Formula  Space group  System  Theory  Remark  Result
InGaZnO₄  P2/m, #10  N at the O position, Ga and Zn ordered in rows, charge -1, on the O site with 2 Ga at 1.90 Å and 2 Zn at 1.99 to 2.34 Å, atom: Zn with 1 N at 1.93 Å and 4 O at 2.00 to 2.48 Å, 1.9 Å from the defect  HSE06 ΔSCF on r2SCAN geometries  such values missed their lab check, which had only other elements  ΔEB(Zn 2p) relative to the perfect crystal -0.81 eV
substitutional N on the O site in amorphous In-Ga-O (In:Ga = 2:1)  -  O site, original bond lengths 1.90 Å (Ga), 2.03 Å (In), 2.18 Å (In)  DD-PBE0  a learned potential made the glass; not checked against measurements, and a related check on crystals missed; a single hole may be bound too weakly; one site in one model  (1+/0) CTL below the CBM 0.50 eV; (0/1−) CTL below the CBM 0.37 eV; (1+/0) CTL above the VBM 2.67 eV; (0/1−) CTL above the VBM 2.80 eV
Ge-I  -  Sb on a lattice site next to a lattice vacancy, net magnetization 1 μB (q = -2), 0 μB (q = -3)  HSE  less sure for a partly filled level; depends on the cell's size  ΔQ (-2/-3) 1.49 amu^½ Å; largest atom displacement on changing charge state, -2/-3 0.06 Å
α-phase Al₂O₃(0001) surface after hydroxylation, with an areal density of bridging OH of 15.3 nm⁻²  -  reaction O-H* + SiMe3Cl → O-SiMe3* + HCl (first ligand exchange), A = 1.37 nm² per surface cell  transition-state theory on r2SCAN+rVV10  this method missed its lab check on barriers; a lower path may exist  base-10 logarithm of the rate constant (s⁻¹) at 100 °C, with the adsorbed state as the initial state -10.4; base-10 logarithm of the rate constant (s⁻¹) at 200 °C, with the adsorbed state as the initial state -5.5; base-10 logarithm of the rate constant (s⁻¹) at 300 °C, with the adsorbed state as the initial state -2.3; base-10 logarithm of the rate constant (s⁻¹) at 400 °C, with the adsorbed state as the initial state 0.0
the reaction HCOOH* → HCO* + OH* on Rh(111) precovered with 6.0 Cl per nm²  -  1.01 nm² cell  harmonic transition-state theory on r2SCAN+rVV10//rev-vdW-DF2  the same calculation in rev-vdW-DF2 missed its lab check on clean surfaces' barriers; the barrier may be too high, as the path starts above the reactants' lowest state; the slab's lower magnetic state isn't used  log10 of the forward rate coefficient in s⁻¹ at 200 °C 0.1; log10 of the forward rate coefficient in s⁻¹ at 300 °C 2.2; log10 of the forward rate coefficient in s⁻¹ at 400 °C 3.7; log₁₀(k_−1/s⁻¹), reverse step, per site with θ = 1 for each reacting adsorbate, T = 300 °C 7.1; common logarithm of the reaction probability per surface collision from the gas phase at 300 °C, layer blocking not included -6.9
Nb  Im-3m, #229  cleavage on the (100) plane, cleaved between atomic layers spaced 1.65 Å apart  r²SCAN  -  decohesion energy without relaxation at a separation of 1.4 Å beyond the equilibrium interplanar spacing 3.199 J/m2; decohesion energy without relaxation at a separation of 1.9 Å beyond the equilibrium interplanar spacing 3.963 J/m2; decohesion energy without relaxation at a separation of 2.6 Å beyond the equilibrium interplanar spacing 4.637 J/m2; decohesion energy without relaxation at a separation of 3.6 Å beyond the equilibrium interplanar spacing 5.095 J/m2; rigid separation energy in the large-separation limit 5.364 J/m2
free-standing (001) slab of polar orthorhombic (Pca21) Hf₀.₅Zr₀.₅O₂ with 6 cation layers  -  [001] polar axis, alternating Hf/Zr cation planes, F⁻ adsorption on the positive face and F-for-O substitution on the negative face, 3 of each per 53 Å² (1×2) cell  PBEsol on r2SCAN+rVV10 geometries  not checked against measurements  total energy of the corresponding bulk phase relative to the bulk m-phase (P21/c) 55.8 meV per cation
oxygen-deficient ferroelectric o-phase ZrO₂ (Pca2_1), uncompensated, O-site vacancy fraction 1.56%  -  (001)-oriented layer strained +2% along both in-plane axes, Zr₃₂O₆₃ cell  r2SCAN+rVV10  -  average Z*_Born(Zr) 5.33 e; average Z*_Born(O) -2.71 e
the reaction AlH2* → AlH* + H* on Al-terminated θ-CuAl2(001)  -  -  rev-vdW-DF2  the saddle is mainly another motion than the bond's breaking  Al-H separation at the saddle point for the dissociating bond 2.90 Å; abs(ν_imag) at the TS, rigid slab 155 cm⁻¹; net Bader charge of the adsorbate at the transition state -1.07 e; ZPE correction to the forward barrier -0.07 eV
dimerized Si₀.₅Ge₀.₅(100) (2×1) precovered with one H per dimer atom and loaded with an additional 1.6 HCl per nm²  -  recoil ejection of Cl from the surface, outward normal impulse on an outermost chlorine atom bound to 1 surface silicon atom, recoil energy 4.934 eV, one trajectory in a 1.22 nm² simulation cell at 0 K  r2SCAN molecular dynamics  -  PE gain (t = 10.24 fs) 0.88 eV; PE gain (t = 22.65 fs) 2.02 eV; PE gain (t = 38.05 fs) 3.02 eV; PE gain (t = 55.65 fs) 3.74 eV; PE gain (t = 77.65 fs) 3.88 eV
CO2 adsorbed on Si-terminated Mo5Si3(110)  -  -  detailed balance with unit sticking on optB88-vdW//rev-vdW-DF2  the same calculation in rev-vdW-DF2 missed its lab check on binding energies  common logarithm of the desorption rate coefficient k_des in s⁻¹ at 200 °C 9.4; common logarithm of the desorption rate coefficient k_des in s⁻¹ at 300 °C 10.5; common logarithm of the desorption rate coefficient k_des in s⁻¹ at 400 °C 11.3
wurtzite AlN with Ca on 16.7% of the cation sites and Si on 16.7% of the cation sites  -  stress-free, one quasi-random Al32Ca8Si8N48 cell, single domain  LDA  the same calculation in r2SCAN+rVV10 missed its lab check  piezoelectric tensor component d31 -3.1 pm/V; piezoelectric tensor component d15 -4.6 pm/V
gas-phase reaction GaH2(NHtBu) → GaH + tBuNH2  -  -  ωB97M-V//PBE0-D3(BJ)  not checked against measurements  ΔH_rxn at 298 K 107.1 kJ mol⁻¹; free energy change ΔG for the reaction at 298 K, 1 bar 64 kJ mol⁻¹; free energy change ΔG for the reaction at 500 K, 1 bar 34 kJ mol⁻¹; free energy change ΔG for the reaction at 700 K, 1 bar 5 kJ mol⁻¹
C-for-Si substitution in the near-interface region of SiO₂ on polar-oriented 4H-SiC  -  4H-SiC(000-1)/SiO₂, C face, interface 2, 1.4 Å inside the SiC, site coordination 4 C  TASK  one site in one model; the same calculation in HSE06 missed its lab check  effective correlation energy U (negative for negative-U behavior), charge state 0 3.53 eV
Ge-Ge oxidation in Ge(SiH₃)₂(OH)-GeH₃ (SiGe model cluster) by H₂O₂(aq)  -  3 additional explicit water molecules, 1 M etchant, single-step oxidation  ωB97M-V/SMD//B3LYP-D4  this method missed its lab check; the change with temperature is unreliable; B3LYP-D4 and ωB97M-V disagree, so the saddle may be misplaced; probably too high, as this functional overestimates saddles with a long O-O bond; ωB97M-V's barriers for Ge and SiGe are far above those from measured etch rates  Gibbs free energy barrier at 80 °C (largest rise from the reactants or any preceding minimum) 174.2 kJ mol⁻¹; log10 of the Eyring rate constant per bond (s⁻¹) at 80 °C and 1 M etchant -12.9
amorphous In-Ga-Zn oxide (In:Ga:Zn = 1:3:2)  -  O atom (bonded to 1 Ga and 3 Zn; to 1 Ga and 2 Zn without the defect; 3.77 Å from the defect) at an O vacancy (charge 0; the missing O was bonded to 1 Ga and 3 Zn; nearest metals Zn at 1.4 Å, Ga at 1.6 Å, Zn at 2.0 Å, Zn at 2.0 Å and Ga at 3.1 Å)  HSE06 on r2SCAN geometries  such values missed their lab check; a learned potential made the glass  ¹⁷O quadrupole coupling C_Q (eQV_zz/h) -4.10 MHz
TiN(100) (clean surface)  -  inhibitor layer of HCOOH (bound by HCOOH → CHO2* + ½ H2), A = 1.78 nm² per cell  rev-vdW-DF2//r2SCAN+rVV10  r2SCAN+rVV10 missed its lab check on layers' densities and losses; its electronic state is in doubt  full-layer coverage, until sites run out or further molecules gain over 1.5 eV less than the first 5.6 molecules per nm²
isolated neutral Li–Hf atom pair  -  lowest electronic state found, head-on collision, vs. center-of-mass energy  scalar-relativistic ωB97M-V  not checked against measurements; lacks spin-orbit coupling, which matters here  classical turning point at 1 eV 1.933 Å; classical turning point at 3 eV 1.618 Å; classical turning point at 10 eV 1.275 Å; classical turning point at 30 eV 1.013 Å; classical turning point at 100 eV 0.742 Å
Hf in place of one Si atom 0.5 Å below the Si-terminated tetragonal WSi2(112) surface  -  -  rev-vdW-DF2  this method missed its lab check on pure metals  energy to replace one silicon atom with hafnium using the elemental solids as reservoirs 0.09 eV; segregation energy E_seg with respect to the same type of site at a depth of 4.4 Å (negative if this site is favoured) -1.08 eV
isolated neutral Co–Sb atom pair  -  lowest electronic state found, head-on collision, vs. center-of-mass energy  scalar-relativistic LDA  not checked against measurements  classical turning point at 1000 eV 0.617 Å; classical turning point at 3000 eV 0.4452 Å
non-crystalline In–Ga–Zn oxide with [In]:[Ga]:[Zn] = 3:1:1  -  Ga atom (bonded to 6 O; to 4 O without the defect; 2.32 Å from the defect) at interstitial H (charge -1; as a hydroxyl; nearest metals Ga at 2.3 Å, In at 2.5 Å, In at 2.5 Å, In at 2.8 Å and Ga at 2.9 Å)  r²SCAN  not checked against measurements; a learned potential made the glass; it may ionize in a larger cell; metals trap two of the electrons, and in HSE06 such forms are almost never as stable as charge +1; includes a lasting rearrangement of the glass; without the cell's charged background, about 0.2 eV higher per unit of positive charge; with the core hole its sign may differ  initial-state gallium 1s core-electron binding energy minus its mean value in the film without defects -0.30 eV; initial-state ΔBE(Ga 1s) vs. the same atom without the defect -0.35 eV
the aqueous conversion of [Ca(C2H4NO2)(H2O)5]⁺ (pentagonal bipyramidal, singlet, ligand bound by 2 carboxyl O) to [Ca(C2H4NO2)(H2O)6]⁺ (capped trigonal prismatic, singlet, ligand bound by 1 carboxyl O)  -  balanced by liquid water; ligand, in any protonation state: glycinate  ωB97M-V/SMD//B3LYP-D4 with no outer waters  not checked against measurements  Gibbs energy change under standard-state conditions at 25 °C 5.7 kJ mol⁻¹
a-SiC:H (42 at.% H, Si₄₀C₄₄H₆₀)  -  reaction Si-H + HF → Si-F + H2 of one molecule with one Si-H bond, one 1.49 Å bond selected for low TS energy, d(Si–H) = 1.49 Å and d(Si–C) = 1.86, 1.90, 1.92 Å at the attacked Si, leaving H bonded to 1 Si  PBE0-D3(BJ) on r2SCAN+rVV10 geometries  barely checked against measurements; the glass is a bond-switching model; probably about 0.2 eV too low, to judge by coupled cluster on molecules  reaction barrier measured from the free molecule and the empty glass 0.95 eV; energy barrier relative to the most stable pre-reaction complex at the bond 1.28 eV
S at the grain boundary of a Σ3 (110) twist bicrystal of bcc Mo  -  substitutional solute on the Mo site, 4.75 atoms nm⁻²  LAK + Landauer transport  the same calculation in r2SCAN missed its lab check on pure metals' clean boundaries; the solute changed the boundary's structure; may not be converged  segregation-induced change in GB specific resistance 0.271 fΩ m²; specific resistance 1.06 fΩ m²; average electron reflection coefficient 54.2 %; specific Landauer conductance (per unit area) 0.5095 ×10¹⁵ S/m²